Calculated properties

Rb2CdBr4 (space group I4/mmm) / r²SCAN+rVV10 / density: 3.99 g/cm³ / energy above competing phases: 31 meV/atom / cohesive energy: 2.86 eV/atom
MgRh2Zn (space group Fm-3m) / DFT-PBEsol / resistivity at 300 K of a square wire 8 nm wide: 17.0 μΩ cm
Rb2C6H (space group R-3m), wavelength: 1064, thickness: 10 / PBE, from the optical spectrum / plasma energy of the free electrons: 3.68 eV
SrH2 (space group Fm-3m) / r²SCAN+rVV10 / density: 3.00 g/cm³ / energy above competing phases: 38 meV/atom / cohesive energy: 2.85 eV/atom [observed: SrH2 (Pnma): cohesive energy = 2.69 eV per atom; SrH2 (distorted PbCl2 type, Pnma): density = 3.27 g/cm³]